Computed values

a-InGaZnO4 with OH coverage of 6.9 nm⁻², Cl atom (bonded to Ga of the surface) of reacted Si2Cl6 (split into Cl5Si2 (on O) and Cl (on Ga)), 0.86 nm⁻² coverage; r²SCAN on r²SCAN+rVV10 geometries (remark: one small patch, and a learned potential made the glass; the surface is metastable, as it has a lower form; other products may be lower); Bader charge on Cl in the ground state: -0.63 e; Bader atomic charge q(Cl) in the core-hole final state, hole charge counted: 0.08 e; ΔN_Bader of the adsorbate (core-hole state minus ground state, overestimates charge transfer): 0.24
amorphous Ta2O5 with 4.7×10¹⁴ OH/cm², tetrakis(dimethylamido)hafnium adsorbed on a full inhibitor layer of aniline (bound by aniline + OH* → C6H6N* + H2O; 3.9 per nm²), supercell area of 1.27 nm²; transition-state theory on r²SCAN+rVV10 (remark: not checked against measurements; one patch of a glass that a learned potential made; the slab has a lower form; with estimated vibrations); Arrhenius E_des for intact molecular desorption at 250 °C: 0.64 eV; log10(ν_des / s⁻¹) for desorption of the intact molecule at 250 °C: 19.1; 150 °C rate constant for desorption as the intact molecule, as log10(k/s⁻¹): 11.5; 250 °C rate constant for desorption as the intact molecule, as log10(k/s⁻¹): 12.9
surface reaction RuCl2(CO)3(ads) + Si(CH3)3(ads) → RuCl(CO)3(ads) + SiCl(CH3)3(ads) on Ru(0001); rev-vdW-DF2 (remark: this method missed its lab check; an earlier saddle may be higher); barrier height from the separately adsorbed reactants: 1.45 eV
the aqueous cleavage of the Si-N bond of SiF-NH at a corner of the cage Si4(NH)6, whose other corners bear H (a cluster model of silicon nitride) by OH⁻, 3 further explicit waters, etchant at 1 mol/L, associative path; ωB97M-V/SMD//B3LYP-D4 (remark: this method missed its lab check); reactant complex (RC) electronic energy relative to infinitely separated reactants: -41.2 kJ mol⁻¹; electronic energy of TS1 (Si–O bond formation) relative to the isolated reactants: -24.2 kJ mol⁻¹; first-intermediate (adduct) electronic energy relative to the free reactants: -95.5 kJ mol⁻¹; Eel(TS2, H transfer) − Eel(separated reactants): -68.7 kJ mol⁻¹; ΔE_elec of INT2 (adduct) vs. separated reactants: -84.1 kJ mol⁻¹; ΔE(TS3, Si–N cleavage) relative to isolated reactants: -77.7 kJ mol⁻¹
amorphous sp² network of BN, reaction B-N + NH3 → B-NH2 + H-N of one molecule with one B-N bond, one representative bond, d(B–N) = 1.5 Å, forming ∠B–N–B = 114° and 115°, attacked B bound to 3 N, leaving N to 3 B; rev-vdW-DF2 on r²SCAN+rVV10 geometries (remark: barely checked against measurements; the glass is a bond-switching model; probably about 0.2 eV too low, to judge by coupled cluster on molecules; the highest of 2 saddles); transition state energy ETS (referenced to the free gas and pristine glass): 2.06 eV
Si(111) with H termination away from the reaction site, reaction SiH2Cl2(g) → SiH2Cl* + Cl* (dissociative adsorption) at two neighbouring top atoms (bare Si and bare Si), surface supercell of 1.15 nm²; RPBE//r²SCAN+rVV10 (remark: r2SCAN+rVV10 missed its lab check on barriers); Ea from the adsorbed state: 0.02 eV; ETS − E(separated reactants): 0.20 eV; backward reaction barrier: 2.04 eV; energetic span δE, max(Ej − Ei) with state j after state i: 0.20 eV
a-SiO2 with OH coverage of 4.1 nm⁻², C atom (in C4H12N, which has no bond to the surface; bonded to N and 3 C) of reacted tBuNH2 (turned into C4H12N (with H from the slab, with no bond to the surface)), 0.69 nm⁻² coverage; r²SCAN ΔSCF on r²SCAN+rVV10 geometries (remark: not checked against measurements; one small patch, and a learned potential made the glass; the surface is metastable, as it has a lower form; other products may be lower); core-level C 1s binding-energy shift (relative to C bonded to N and 3 C in gaseous tBuNH2): 1.00 eV; initial-state part of the C 1s shift (relative to C bonded to N and 3 C in gaseous tBuNH2): 1.70 eV; final-state (screening) part of the C 1s shift (relative to C bonded to N and 3 C in gaseous tBuNH2): -0.70 eV
bare a-HfO2, reaction [C2H6N]* + MoO2Cl2 → Cl* + [C2H6N]MoO2Cl at a full inhibitor layer of (dimethylamino)trimethylsilane (bound by SiMe3(NMe2) → SiC3H9* + C2H6N*; 0.8 per nm²), supercell area of 1.19 nm²; HSE06-D3(BJ)//r²SCAN+rVV10 (remark: not checked against measurements; from a constrained structure, not a true saddle; one patch of a glass that a learned potential made); energy of the transition state with respect to the separated reactants: -0.47 eV; activation barrier relative to the adsorbed state: 1.31 eV
reaction 3 Mo(PF3)6(g) + 2 Si2Cl6(g) → Mo3Si(s) + 3 SiCl4(g) + 18 PF3(g); ωB97M(2) with measured sublimation enthalpies and rev-vdW-DF2's formation energy of the solid (remark: the same calculation in ωB97M-V missed its lab check); ΔH_rxn(298 K): 7.33 eV
4H-SiC(0001), with one OH on each top Si atom, reaction O-H* + Ru(EtCp)2 → O-Ru(EtCp)* + EtCpH (Ru(EtCp)2 = bis(ethylcyclopentadienyl)ruthenium), 0.98 nm² cell; r²SCAN+rVV10 (remark: crowded by its periodic images; on the hexagonally stacked one of this polytype's two terraces; the saddle covers only part of the step); Bader net atomic charge of the reacting O at the saddle point: -1.52 e; Bader net atomic charge of the reacting H at the saddle point: 0.11 e; Bader net atomic charge of the reacting Ru at the saddle point: 0.80 e
the aqueous cleavage of the In-O bond of [In(OH)3-OSi(OH)3]⁻ (a cluster model of a silicate of In) by OH⁻, 3 further explicit waters, etchant at 1 mol/L, hydrolysis; ωB97M-V/SMD//B3LYP-D4 (remark: this method missed its lab check; continuum solvation is poor at so high a charge; the metal has fewer neighbors than in many solids, so may react far more easily than its film; the metal may hold too few waters; ωB97M-V's barriers on metals are below measured ones; forms with a further bridge, which can be much lower, were left out); gas-phase electronic energy component of the Gibbs free energy of activation at 25 °C: 27.4 kJ mol⁻¹; continuum solvation component of the Gibbs free energy barrier at 25 °C: 3.4 kJ mol⁻¹; zero-point component ΔE_ZPE of the Gibbs activation energy at 25 °C: 2.3 kJ mol⁻¹; thermal enthalpy contribution to ΔG‡ at 25 °C: -1.7 kJ mol⁻¹; contribution of the entropy of activation to ΔG‡ at 25 °C (−TΔS‡): 2.5 kJ mol⁻¹
the gas-phase dissociation AsClBr2 → AsBr2 + Cl; PBE0-D3(BJ)//ωB97X-D3(BJ) (remark: not checked against measurements); D_0: 3.10 eV
gas-phase reaction MoO2(tBu-amd)2 → MoO2(tBu-amd) + tBu-amd, tBu-amd: N,N'-di-tert-butylacetamidinato; PBE0-D3(BJ) (remark: not checked against measurements); BDE_298: 229.4 kJ mol⁻¹; reaction entropy at 298 K and 1 bar: 255 J/(mol K)
a-GaZnO (Ga:Zn = 1:2), O atom (bonded to 1 Ga and 3 Zn; 3.24 Å from the defect) at an O vacancy holding one H (charge +1; as H on metal; the missing O was bonded to 2 Ga and 1 Zn; nearest metals Ga at 1.7 Å, Zn at 2.9 Å, Ga at 3.0 Å, Zn at 3.4 Å and Zn at 3.4 Å); LAK on r²SCAN geometries (remark: such values missed their lab check; a learned potential made the glass); ¹⁷O QCC (C_Q): 2.97 MHz
amorphous 5:1:3 indium-gallium-zinc oxide, O atom (bonded to 1 In, 1 Ga and 2 Zn; 3.41 Å from the defect) at an O vacancy holding one H (charge +1; as H on metal; the missing O was bonded to 1 Ga and 2 Zn; nearest metals Ga at 1.9 Å, Zn at 2.0 Å, Zn at 2.3 Å, In at 3.0 Å and Ga at 3.4 Å); LAK on r²SCAN geometries (remark: such values missed their lab check; a learned potential made the glass); ¹⁷O QCC (C_Q): -4.29 MHz
H + IrCl3 → HCl + IrCl2 (abstraction, gas phase); transition-state theory with Eckart tunneling on PBE0-D3(BJ)//ωB97X-D3(BJ) (remark: not checked against measurements; in ωB97M-V at 300 °C it's limited by collisions, so only an upper bound; overstated, as the saddle lies below the reactants; strong spin-orbit coupling is left out); log₁₀ of the rate coefficient in cm³ molecule⁻¹ s⁻¹ at 100 °C in the high-pressure limit: -8.7; log₁₀ of the rate coefficient in cm³ molecule⁻¹ s⁻¹ at 200 °C in the high-pressure limit: -8.6; log₁₀ of the rate coefficient in cm³ molecule⁻¹ s⁻¹ at 300 °C in the high-pressure limit: -8.6; log₁₀ of the rate coefficient in cm³ molecule⁻¹ s⁻¹ at 400 °C in the high-pressure limit: -8.5
β-Si3N4(0001) with 6.0 × 10¹⁴ F/cm² and 6.0 × 10¹⁴ NH/cm², etch step (*N)2SiF2 + HF(g) → (*N)SiF3 + *NH (HF breaking the Si-N back bond; once the site has reacted with 1 HF; the site also has a dative bond to *NH2), in-plane cell area of 1.50 nm²; HSE06-D3(BJ)//r²SCAN+rVV10 with a ωB97M-V cluster correction (remark: r2SCAN+rVV10 missed its lab check on barriers; a lower adsorbed state, with the proton already passed, may exist); Ea (from the adsorbed state): 1.07 eV
the reaction Co(cyclo[CCHCHCHCH])* → Co* + cyclo[CCHCHCHCH]* on Al/Co-terminated CoAl(110); rev-vdW-DF2 (remark: this method puts whole depositions too far uphill; the program warned about an electronic state); reaction energy relative to isolated adsorbed species, without coadsorbate interactions: 0.59 eV
ion-pair production in the gas phase (e + SiFCl2I → SiCl2I⁺ + F⁻ + e); r²SCAN-D4//ωB97X-D3(BJ) (remark: not checked against measurements); thermodynamic threshold (T = 0 K): 10.70 eV
intermediate in the aqueous cleavage of the Ge-O bond of GeH3-OH by H3PO4, 3 further explicit waters, etchant at 1 mol/L, associative path; at this point: adduct; B3LYP-D4/C-PCM; d(Ge–O) for the bond to the leaving group: 2.256 Å
Sc/Ta-substituted TiO2 with the α-PbO2 crystal structure (2 Ti-site Sc and 2 Ti-site Ta per 8 f.u.), lowest-energy configuration found, relaxed to zero stress, space group P-1; r²SCAN+rVV10 (remark: not checked against measurements; the α-PbO2-type cell's phonons weren't tested); mean scandium–ligand distance: 2.103 Å; effective coordination number of Sc: 5.9; mean tantalum–ligand distance: 1.971 Å; effective coordination number of Ta: 5.6; mean titanium–ligand distance: 1.938 Å; effective coordination number of Ti: 5.4
outward C diffusion at Rh(111), 1.8 C atoms/nm², from the lowest-energy site at a depth of 2.15–4.3 Å to the lowest-energy site within 2.15 Å below the surface; RPBE on rescaled rev-vdW-DF2 geometries; overall barrier height excluding zero-point energy: 1.99 eV
HfZrO4 (space group P-1), Y on Zr's site, an ordered alloy, with the pure elements as reservoirs; rev-vdW-DF2 with HSE06 band edges (remark: not checked against measurements); defect formation enthalpy with the Fermi energy at midgap: 0.67 eV; stable charge state q at midgap EF: -1 e
a-InZnO (In:Zn = 2:1), In atom (bonded to 6 O; 2.95 Å from the defect) at interstitial H (charge -1; as a hydroxyl; nearest metals In at 2.5 Å, Zn at 2.6 Å, In at 2.7 Å, In at 2.9 Å and In at 2.9 Å); r2SCAN (remark: such values missed their lab check, which had only other elements; a learned potential made the glass; it may ionize in a larger cell; metals trap two of the electrons, and in HSE06 such forms are almost never as stable as charge +1; includes a lasting rearrangement of the glass; the sign means little, as η is near 1); indium-115 quadrupolar coupling C_Q: 153 MHz; EFG asymmetry parameter η: 0.95
SiH4 adsorbed on bare β-Ga2O3(010), coverage 0.73 per nm², intact; RPA+rSE@PBEsol//r²SCAN+rVV10 (remark: not checked against measurements; partly dissociated, with a bond stretched by over 18%; the surface is metastable, as it has a lower form; at best metastable, as a reacted form is lower in r2SCAN+rVV10); adsorption energy, defined as E(adsorbate/surface) − E(surface) − E(free adsorbate): -1.21 eV
SiMe4 adsorbed on hydroxylated α-Al2O3(0001), with 15.3 bridging OH per nm², molecular adsorption, coverage 0.73 nm⁻²; RPBE-D3//r²SCAN+rVV10 (remark: not checked against measurements); adsorption energy, defined as E(adsorbate/surface) − E(surface) − E(free adsorbate): -0.50 eV
hydroxylated (111)-oriented MgO slab with 13.1 bridged OH groups per nm², Mg atom (bonded to 3 O of the surface) of the adsorbed product of the step O-H* + O-Mg(C5H5)* → (O)2Mg* + CpH (earlier: MgCp2 binds at O-H and loses Cp as CpH), 1.09 nm⁻² coverage; PBEsol ΔSCF on r²SCAN+rVV10 geometries (remark: not checked against measurements; the product may have lower forms); core-level Mg 2p3/2 binding-energy shift (relative to Mg bonded to 10 C in gaseous MgCp2): -3.48 eV
gas-phase dissociation Rh(MeCp)(CO)2⁺ → Rh(MeCp)(CO) + CO⁺; ωB97M-V//ωB97X-D3(BJ) (remark: not checked against measurements; a ground state's spin is unsure); 0 K dissociation energy: 9.21 eV
Pt2Si (space group I4/mmm), 0.2 at.% excess Si; PBEsol + transition-state theory with r²SCAN vibrations (remark: the same calculation in r2SCAN missed its lab check on diffusion in compounds; a lower path may exist); local Arrhenius slope −kB ∂ln D/∂(1/T) at 300 °C for net-transport, non-tracer D of whole formula units along c: 2.33 eV; base-10 logarithm of the formula-unit diffusion coefficient for net, non-tracer transport parallel to c, in cm²/s, at 100 °C: -32.7; base-10 logarithm of the formula-unit diffusion coefficient for net, non-tracer transport parallel to c, in cm²/s, at 300 °C: -22.0; base-10 logarithm of the formula-unit diffusion coefficient for net, non-tracer transport parallel to c, in cm²/s, at 400 °C: -19.0
CH3CH(CH3)OH adsorbed on Si-terminated C49-TiSi2(021) (axes a < c < b); r²SCAN+rVV10//rev-vdW-DF2 (remark: the same calculation in rev-vdW-DF2 missed its lab check); energy of adsorption (negative = exothermic): -0.72 eV; formation energy E_f with respect to gaseous CH4, H2O and H2: 1.66 eV
Mo (110), bare, reaction Ru(EtCp)2 → Ru(EtCp)* + EtCp* (Ru(EtCp)2 = bis(ethylcyclopentadienyl)ruthenium) at a full inhibitor layer of bis(dimethylamino)dimethylsilane (bound by SiMe2(NMe2)2 → SiC6H17N2* + ½ H2; 2.0 per nm²), supercell area of 1.54 nm²; rev-vdW-DF2//r²SCAN+rVV10 (remark: not checked against measurements; from a constrained structure, not a true saddle; the inhibitors move aside, over an unknown barrier); energy of the transition state with respect to the separated reactants: 0.81 eV; activation barrier relative to the adsorbed state: 1.49 eV; change in transition-state energy on inhibition, inhibited minus uninhibited, most favourable site on each surface: 2.97 eV
the aqueous cleavage of the Si-Si bond of Si(OSiH3)3-SiH3 (a cluster model of silicon under its native oxide) by OH⁻, 3 further explicit waters, etchant at 1 mol/L, associative path; PBE0-D3(BJ)/SMD//B3LYP-D4 (remark: this method missed its lab check); complexation free energy at 25 °C (reactant complex minus separated reactants): 45.0 kJ mol⁻¹; Gibbs free energy of the first transition state (Si-O bond formation and H transfer) relative to the separated reactants at 25 °C: 47.1 kJ mol⁻¹; relative free energy ΔG of the adduct IM1 at 25 °C (separated reactants taken as zero): 10.9 kJ mol⁻¹; Gibbs free energy of TS2 (Si–Si bond cleavage) relative to the separated reactants at 25 °C: 37.0 kJ mol⁻¹; Gibbs free energy of the second intermediate (bond cleaved, new group on the central atom) relative to the separated reactants at 25 °C: -6.6 kJ mol⁻¹; free energy of the product complex with respect to the isolated reactants at 25 °C: -109.7 kJ mol⁻¹